r2SCAN+rVV10 run on methylated amorphous SiO2 (a model of SiOCH), with 2.8 Si-CH3 and 1.4 OH per nm², inhibitor layer of ethanol (bound by EtOH → C2H5O* + H*, opening a bond of the surface), 1.45 nm² cell (remark: this method missed its lab check on layers' densities and losses; one patch of a glass that a learned potential made; sensitive to the site; the slab may have a lower form; this layer may not form) finished: saturation coverage (until sites run out or further molecules gain over 0.8 eV less than the first) = 3.4 molecules per nm²
HSE06 on r2SCAN geometries run on amorphous In-Ga-Zn oxide (In:Ga:Zn = 4:2:3), O atom (bonded to 2 In and 1 Ga; 4.00 Å from the defect) at interstitial H (charge -1; as H on metal; nearest metals Zn at 1.8 Å, In at 1.9 Å, Zn at 3.0 Å, Zn at 3.1 Å and In at 3.2 Å) (remark: such values missed their lab check; a learned potential made the glass; usually not the lowest form at this charge) finished: quadrupole coupling C_Q of ¹⁷O = 3.84 MHz
r²SCAN run on amorphous ternary oxide containing indium and gallium in a mole ratio of 1 to 1, O atom (bonded to 3 In; 3.67 Å from the defect) at interstitial H (charge -1; as a hydroxyl; nearest metals Ga at 2.4 Å, Ga at 2.5 Å, In at 2.7 Å, In at 2.7 Å and Ga at 2.7 Å) (remark: such values missed their lab check; a learned potential made the glass; metals trap two of the electrons, and in HSE06 such forms are almost never as stable as charge +1; includes a lasting rearrangement of the glass) finished: quadrupole coupling C_Q of ¹⁷O = 5.11 MHz, field-gradient asymmetry η = 0.21
HSE06-D3(BJ)//r2SCAN+rVV10 run on CdF2 surface with (111) orientation, reaction Cd(CH3)2* → Cd vacancy + Cd(CH3)2(g) at a top Cd atom (originally bonded to 7 F), surface area of 1.50 nm² per cell (remark: not checked against measurements; a state may be metastable) finished: desorption energy of the etch product = 0.88 eV
r2SCAN+rVV10//rev-vdW-DF2 run on the reaction CHCHCCH* → CHCHC* + CH* on Rh(111) (remark: the same calculation in rev-vdW-DF2 missed its lab check; the slab's lower magnetic state isn't used) finished: activation barrier from the adsorbed reactant = 1.26 eV
r2SCAN+rVV10 with PBEsol's Born charges and ε∞ run on TiO2 with a rutile-type crystal structure, (111) film at -3% biaxial strain, space group Cm, the ideal rutile cell's axes a ≤ b, single domain at 0 K and fixed strain (remark: this method missed its lab check; functionals disagree on how polar it is; seems to include a switch that may be irreversible; the cell is polar, so this may be a frozen ferroelectric's response; undoped rutile TiO2 comes out much too soft) finished: permittivity between fields of ±1 MV/cm (normal to the film) = 306, polarization induced by 1 MV/cm (normal to the film, in the stiffer sense) = 16.37 μC/cm², energy density stored at 1 MV/cm (normal to the film, in the stiffer sense) = 6.42 J/cm³
LC-ωPBE-D3(BJ)/SMD//B3LYP-D4 run on Si–Ge bond oxidation in Si(GeH3)(OH)2-GeH3 (SiGe cluster model) by aqueous HOCl, reactants plus 3 explicit H2O, etchant conc. 1 M, multistep oxidative route (remark: this method missed its lab check; the change with temperature is unreliable; ωB97M-V's barriers for Ge and SiGe are far above those from measured etch rates) finished: log10 of the Eyring rate per bond in s⁻¹ (80 °C, 1 mol/L of etchant) = -3.8
ωB97M-V//ωB97X-D3(BJ) run on gas-phase ion-pair formation e⁻ + TMDSO → (CH3)2SiHOSiH(CH2)CH3⁺ (rearranged) + H⁻ + e⁻, parent molecule: 1,1,3,3-tetramethyldisiloxane (remark: not checked against measurements) finished: thermochemical threshold energy at 0 K = 8.99 eV
HISS run on interstitial F in amorphous In-Ga-Zn oxide (In:Ga:Zn = 2:2:1), at a site where it rests at charge -1 as a fluoride ion, with F bonded to Zn at 1.96 Å, In at 2.10 Å, Fermi level at the conduction band minimum, against ½F2 (remark: a learned potential made the glass; not checked against measurements; one site in one model) finished: formation energy (charge -1) = -4.17 eV
PBE0-D3(BJ)//ωB97X-D3(BJ) run on gas-phase dissociative ionization e⁻ + Fe(CO)3(SMe2) → Fe(CO)3 + Me2S⁺ + 2 e⁻ (remark: not checked against measurements; a ground state's spin is unsure) finished: thermochemical threshold energy at 0 K = 9.72 eV
HSE06 (partly with r2SCAN force constants) + T-matrix and Boltzmann transport run on 3C-gallium(III) phosphide, Mo substituting for Ga (Mo_Ga), q = +1, 2 unpaired spins, without phonon-carrier scattering (remark: the same calculation in r2SCAN missed its lab check on dopants that give free carriers; the defect's scattering is probably a little low; leaves out scattering by the defect's spin or reorientation; from a small supercell, whose images affect the defect strongly) finished: threshold defect concentration (lowering the lattice thermal conductivity at 300 K by 10%) = 1.1e+19 cm⁻³, threshold defect concentration (lowering the lattice thermal conductivity at 300 K by 50%) = 1.5e+20 cm⁻³
r2SCAN+rVV10//rev-vdW-DF2 run on surface reaction MoO(OH)Br2_ads → MoOBr2_ads + OH_ads over Mo(110) (remark: this method puts whole depositions too far uphill) finished: reaction energy (each species adsorbed separately) = -0.07 eV